{"formula": "Ca-doped tetragonal (P42/nmc) HfO2 with Ca on 6.25% of cation sites and compensating vacancies on 3.12% of O sites", "case": "epitaxially strained to the (111) plane of the polar phase at +2% biaxial strain, in its own lowest-energy orientation, single Hf30Ca2O62 SQS", "xc": "DFT (PBEsol)", "remark": "the same calculation in r2SCAN+rVV10 missed its lab check; the tetragonal cell is distorted, and is tetragonal only on average; functionals disagree widely", "mean static dielectric constant at fixed strain": 42.7, "static permittivity normal to the film at fixed strain, with its fourfold axis at about 55° to the film's normal": 24.3, "smallest principal static relative permittivity, strain-clamped": 22.2, "ε2^S (static, ε1^S ≤ ε2^S ≤ ε3^S, principal values)": 26.7, "largest eigenvalue of the static dielectric tensor at fixed strain": 79.0}
{"formula": "Dy-doped tetragonal (P42/nmc) Hf0.5Zr0.5O2 with Dy on 6.25% of cation sites and compensating vacancies on 1.56% of O sites", "case": "fully relaxed Hf15Zr15Dy2O63 supercell, one special quasi-random structure", "xc": "HSE06 hybrid DFT", "remark": "the same calculation in r2SCAN+rVV10 missed its lab check", "mean static dielectric constant at fixed strain": 51.2, "smallest principal static relative permittivity, strain-clamped": 20.9, "ε2^S (static, ε1^S ≤ ε2^S ≤ ε3^S, principal values)": 60.2, "largest eigenvalue of the static dielectric tensor at fixed strain": 72.6}
{"formula": "Hf0.5Zr0.5O2 in the tetragonal P42/nmc phase with 6.25% silicon substitution on the cation sublattice", "case": "epitaxially strained to the (001) plane of the polar phase at 0% biaxial strain, in its own lowest-energy orientation, single Hf15Zr15Si2O64 SQS", "xc": "r2SCAN meta-GGA", "remark": "the same calculation in r2SCAN+rVV10 missed its lab check; the tetragonal cell is distorted, and is tetragonal only on average; linear only in small fields", "mean static dielectric constant at fixed strain": 30.9, "static κ normal to the film at fixed strain, in-plane fourfold axis": 35.7, "smallest principal static relative permittivity, strain-clamped": 19.3, "ε2^S (static, ε1^S ≤ ε2^S ≤ ε3^S, principal values)": 30.9, "largest eigenvalue of the static dielectric tensor at fixed strain": 42.5}
{"formula": "polar orthorhombic (Pca21) Hf0.5Zr0.5O2 with Ba on 3.12% of the cation sites and compensating vacancies on 1.56% of the O sites", "case": "(111) film at +1% biaxial strain, one quasi-random Zr16Hf15BaO63 cell", "xc": "r2SCAN+rVV10", "remark": "not checked against measurements", "mean static dielectric constant at fixed strain": 24.2, "εzz^S (static, z along the film normal)": 23.4, "one third of the trace of the optical dielectric tensor": 4.87, "clamped static relative permittivity along a (long axis)": 21.2, "κ along b (static, fixed strain)": 25.6, "static k value along the polar c axis at fixed strain": 26.0}
{"formula": "monoclinic HfO2 (P21/c) alloyed with Ti at 6.25% of the metal sites", "case": "epitaxially strained to the (001) plane of the polar phase at -1% biaxial strain, in its own lowest-energy orientation, single Hf30Ti2O64 SQS", "xc": "DFT (PBEsol)", "remark": "not checked against measurements", "mean static dielectric constant at fixed strain": 18.9, "ε⊥ at constant strain (long axis ∥ film normal, twofold axis in the film plane)": 15.7, "one third of the trace of the optical dielectric tensor": 5.13, "smallest principal static relative permittivity, strain-clamped": 15.3, "ε2^S (static, ε1^S ≤ ε2^S ≤ ε3^S, principal values)": 20.2, "largest eigenvalue of the static dielectric tensor at fixed strain": 21.3}
{"formula": "Mg-doped tetragonal (P42/nmc) Hf0.5Zr0.5O2 with Mg on 3.12% of cation sites and compensating vacancies on 1.56% of O sites", "case": "epitaxially strained to the (001) plane of the polar phase at +1% biaxial strain, in its own lowest-energy orientation, single Zr16Hf15MgO63 SQS", "xc": "DFT-LDA", "remark": "the same calculation in r2SCAN+rVV10 missed its lab check; the tetragonal cell is distorted, and is tetragonal only on average", "mean static dielectric constant at fixed strain": 38.6, "static κ normal to the film at fixed strain, in-plane fourfold axis": 47.7, "smallest principal static relative permittivity, strain-clamped": 20.6, "ε2^S (static, ε1^S ≤ ε2^S ≤ ε3^S, principal values)": 42.2, "largest eigenvalue of the static dielectric tensor at fixed strain": 52.9}
{"formula": "Ca-doped tetragonal (P42/nmc) Hf0.5Zr0.5O2 with Ca on 3.12% of cation sites and compensating vacancies on 1.56% of O sites", "case": "epitaxially strained to the (111) plane of the polar phase at +2% biaxial strain, in its own lowest-energy orientation, single Zr16Hf15CaO63 SQS", "xc": "r2SCAN meta-GGA", "remark": "the same calculation in r2SCAN+rVV10 missed its lab check; the tetragonal cell is distorted, and is tetragonal only on average; linear only in small fields", "mean static dielectric constant at fixed strain": 58.3, "static permittivity normal to the film at fixed strain, with its fourfold axis at about 55° to the film's normal": 40.6, "smallest principal static relative permittivity, strain-clamped": 19.8, "ε2^S (static, ε1^S ≤ ε2^S ≤ ε3^S, principal values)": 41.9, "largest eigenvalue of the static dielectric tensor at fixed strain": 113.2}
{"formula": "orthorhombic Pca2₁ Hf0.5Zr0.5O2", "case": "(111) film, biaxial strain ε = -3%, one quasi-random cation arrangement in a Hf16Zr16O64 cell", "xc": "DFT-LDA", "remark": "not checked against measurements", "mean static dielectric constant at fixed strain": 21.6, "εzz^S (static, z along the film normal)": 23.1, "one third of the trace of the optical dielectric tensor": 5.35, "clamped static relative permittivity along a (long axis)": 18.7, "κ along b (static, fixed strain)": 23.0, "static k value along the polar c axis at fixed strain": 23.1}
{"formula": "Y/Sb co-substituted anatase TiO2 with 1 Y and 1 Sb on the Ti sublattice per 8 f.u.", "case": "lowest-energy config. found, stress = 0, SG P1, ideal anatase axes, a ≤ b, single domain, const. strain, T = 0 K", "xc": "r2SCAN+rVV10 with PBEsol's Born charges and ε∞", "remark": "this method missed its lab check; functionals disagree on whether it's polar; the cell is polar, so this may be a frozen ferroelectric's response", "mean static relative permittivity": 40.2, "εa(0)": 36.5, "static dielectric constant along b": 63.8, "static permittivity parallel to the c axis": 20.5}
{"formula": "monoclinic HfO2, space group P21/c, with Al on 6.25% and Nb on 6.25% of cation sites", "case": "epitaxially strained to the (001) plane of the polar phase at -2% biaxial strain, in its own lowest-energy orientation, single Hf28Al2Nb2O64 SQS", "xc": "r2SCAN+rVV10", "remark": "not checked against measurements", "mean static dielectric constant at fixed strain": 17.7, "ε⊥ at constant strain (long axis ∥ film normal, twofold axis in the film plane)": 15.1, "one third of the trace of the optical dielectric tensor": 4.68, "smallest principal static relative permittivity, strain-clamped": 14.7, "ε2^S (static, ε1^S ≤ ε2^S ≤ ε3^S, principal values)": 19.0, "largest eigenvalue of the static dielectric tensor at fixed strain": 19.3}
{"formula": "Ca/Ta co-doped tetragonal ZrO2 (P42/nmc) with 3.12% Ca and 6.25% Ta on the cation sites", "case": "fully relaxed Zr29Ta2CaO64 supercell, one special quasi-random structure", "xc": "r2SCAN meta-GGA", "remark": "the same calculation in r2SCAN+rVV10 missed its lab check", "mean static dielectric constant at fixed strain": 55.8, "smallest principal static relative permittivity, strain-clamped": 19.6, "ε2^S (static, ε1^S ≤ ε2^S ≤ ε3^S, principal values)": 68.6, "largest eigenvalue of the static dielectric tensor at fixed strain": 79.2}
{"formula": "HfO2 in the monoclinic P21/c phase", "case": "epitaxial constraint: polar phase (101), biaxial strain -2%, orientation chosen by lowest energy for this phase", "xc": "r2SCAN meta-GGA", "remark": "not checked against measurements; the monoclinic phase is strongly distorted", "mean static dielectric constant at fixed strain": 32.6, "static permittivity normal to the film (at fixed strain, with its long axis at about 45° to the film's normal, its twofold axis in the film's plane and the normal within its acute angle)": 22.4, "one third of the trace of the optical dielectric tensor": 4.53, "smallest principal static relative permittivity, strain-clamped": 15.9, "ε2^S (static, ε1^S ≤ ε2^S ≤ ε3^S, principal values)": 24.3, "largest eigenvalue of the static dielectric tensor at fixed strain": 57.7}